r2SCAN meta-GGA gives In2Pd6B (#225) a closest Pd–B contact distance of 2.08 Å and a closest Pd–In contact distance of 2.89 Å.
r2SCAN+U gives W3Bi17O34 (#1) an occupation n_6s per Bi atom of 1.7, a centroid of the occupied Bi 6s PDOS (E_VBM = 0) of -9.20 eV, an occupation n_6p per Bi atom of 1.4, a centroid of the occupied Bi 6p PDOS (E_VBM = 0) of -4.52 eV, an occupation n_5d per W atom of 3.1 and a centroid of the occupied W 5d PDOS (E_VBM = 0) of -5.24 eV.
r2SCAN meta-GGA predicts that Ir2Mg4La (#136) has a plasma frequency ωp of 3.67 eV, a Fermi-surface rms average of vF of 5.76 ×10⁵ m/s, an interconnect figure of merit ρλ of 22.8 ×10⁻¹⁶ Ω m², an ωp,min of 3.40 eV, a plasma frequency along the direction where it is highest of 3.79 eV and a ρλ along the most favorable axis of 21.3 ×10⁻¹⁶ Ω m².
r2SCAN+U predicts that CaFeTiP3O12 (#161) has a closest P–O contact distance of 1.51 Å, a closest Ti–O contact distance of 1.89 Å, a closest Fe–O contact distance of 1.93 Å and a closest Ca–O contact distance of 2.36 Å.
HSE06 hybrid DFT gives Ra2NbMoO6 (Fm-3m) a computed Eg of 1.38 eV.
r2SCAN meta-GGA gives AgS (#194) an average QTAIM atomic volume of Ag of 21.4 Å³ and an average QTAIM atomic volume of S of 22.8 Å³.
r2SCAN+U predicts that Co3YRa2O7 (#10) has a Ra 6d partial density of states at the Fermi level per eV per Ra atom of 0.003, an Y 4d partial density of states at the Fermi level per eV per Y atom of 0.006, a Co 3d partial density of states at the Fermi level per eV per Co atom of 0.094 and an O 2p partial density of states at the Fermi level per eV per O atom of 0.077.
r2SCAN meta-GGA gives ZnAg6Mg5 (#71) a R(450 nm) of 79 %, a R(550 nm) of 68 %, a R(633 nm) of 59 % and a R(650 nm) of 60 %.
r2SCAN+rVV10 predicts that TaI2Cl2 (Immm) has a shear modulus of 11.9 GPa, a modulus of elasticity of 29.5 GPa, a Poisson ratio of 0.24, a ρ of 5.57 g/cm^3, a K of 16.6 GPa and a universal anisotropy index (5G_V/GR + KV/KR − 6) of 1.7.
r2SCAN meta-GGA predicts that Ga4Mg4La3 (#71) has an imaginary part of the dielectric constant due to interband transitions at 3 eV of 9.6 and an imaginary part of the dielectric constant due to interband transitions at 5 eV of 6.5.
r2SCAN meta-GGA predicts that PdCaSrSi3 (#69) has a (ρλ)_max (worst transport axis) of 60.0 ×10⁻¹⁶ Ω m².
r2SCAN meta-GGA gives YMg2Rh (Cmcm) a (ρλ)_max (worst transport axis) of 19.8 ×10⁻¹⁶ Ω m².
r2SCAN meta-GGA predicts that GaFe2Sc6 (#71) has an average QTAIM atomic volume of Sc of 15.0 Å³, an average QTAIM atomic volume of Fe of 27.4 Å³ and an average QTAIM atomic volume of Ga of 36.0 Å³.
r2SCAN+U gives ZrNi4Cu3O12 (#204) a formation energy from the elements of -1.23 eV/atom.
r2SCAN+rVV10 gives TaBr2F2 (#71) an energy above the ground-state hull of 0.0 meV per atom, a cohesive energy of 4.83 eV/atom, a ρ of 5.94 g/cm^3 and a SOC-corrected formation energy of -2.211 eV/atom.
r2SCAN with spin–orbit coupling predicts that VLi3S4 (#215) has a valence-band spin splitting of 0.00 meV and a spin splitting of the conduction band of 0.00 meV.
r2SCAN meta-GGA predicts that VCo6Zn5 (Cmmm) has a V 3d partial density of states at the Fermi level per eV per V atom of 0.33, a Co 3d partial density of states at the Fermi level per eV per Co atom of 0.69 and a Zn 3d partial density of states at the Fermi level per eV per Zn atom of 0.022.
r2SCAN meta-GGA gives PdNiCaSi2 (#119) an average QTAIM atomic volume of Ca of 12.8 Å³, an average QTAIM atomic volume of Ni of 14.8 Å³, an average QTAIM atomic volume of Pd of 20.1 Å³ and an average QTAIM atomic volume of Si of 16.9 Å³.
r2SCAN meta-GGA gives In4PdRhSr2 (#38) an average QTAIM atomic volume of Sr of 19.8 Å³, an average QTAIM atomic volume of Rh of 24.7 Å³, an average QTAIM atomic volume of Pd of 24.6 Å³ and an average QTAIM atomic volume of In of 26.6 Å³.
r2SCAN+rVV10 predicts that Bi3CaBa (#52) has a mean atoms-in-molecules (AIM) charge on Ba of 1.24 e, a mean atoms-in-molecules (AIM) charge on Ca of 1.39 e and a mean atoms-in-molecules (AIM) charge on Bi of -0.88 e.
r2SCAN meta-GGA gives EuTiN2 (Pmmn) a net magnetization of 1.46 T and a degree of spin polarisation at the Fermi energy of 81 %.
r2SCAN+rVV10 predicts that CsRbSn2As2 (P3m1) has a closest Sn–As contact distance of 2.74 Å, a closest Rb–As contact distance of 3.40 Å and a closest Cs–As contact distance of 3.53 Å.
r2SCAN meta-GGA gives TiPd4Cu5 (P-1) a closest Ti–Pd contact distance of 2.54 Å and a shortest Cu–Cu bond length of 2.56 Å.
r2SCAN with spin–orbit coupling predicts that hexagonal RbMnCl3 (P63/mmc) has a MAE per unit volume of -0.054 MJ/m³ and a magnetocrystalline anisotropy energy of -0.044 meV per magnetic atom.
r2SCAN meta-GGA gives AuBa3 (#62) (remark: elastically unstable) a ρ of 5.22 g/cm^3.
r2SCAN meta-GGA predicts that Pt4NiFe3 (#51) has a closest Fe–Pt contact distance of 2.60 Å and a closest Ni–Pt contact distance of 2.64 Å.
r2SCAN meta-GGA predicts that Np2AsN2 (P-3m1) has a DOS at the Fermi level of 0.58 per eV per atom.
r2SCAN+rVV10 gives In2GeTe4 (#121) a Ge NQCC (absolute value) of 2.29 MHz, a highest nuclear quadrupole resonance frequency of germanium of 0.382 MHz, an electric field gradient Vzz at Te of -22.3 ×10²¹ V/m² and an EFG asymmetry (Te) of 0.51.
r2SCAN meta-GGA predicts that FeRh2Zn (Fm-3m) has a Fe 3d partial density of states at the Fermi level per eV per Fe atom of 0.21, a Rh 4d partial density of states at the Fermi level per eV per Rh atom of 0.50 and a Zn 3d partial density of states at the Fermi level per eV per Zn atom of 0.013.
r2SCAN+U predicts that Cs3SrNp2O9 (P3m1) has an average QTAIM atomic volume of Cs of 29.7 Å³, an average QTAIM atomic volume of Sr of 17.2 Å³, an average QTAIM atomic volume of Np of 13.9 Å³ and an average QTAIM atomic volume of O of 14.7 Å³.
r2SCAN meta-GGA gives SrZrAs2O8 (#12) a me*[010] of 0.58 mₑ, a me* along a of 1.1 mₑ and an effective electron mass along c* of 19 mₑ.
r2SCAN+U gives MoCs3F8 (#36) a volume of 20.0 Å³/atom.